Simulation summary

According to G0W0@r2SCAN, tetragonal RbLi(NO3)2 in P-4m2 has a smallest direct quasiparticle gap from G0W0 on top of r2SCAN of 8.67 eV and a smallest vertical gap minus band gap by single-shot GW on r2SCAN orbitals of 0.01 eV.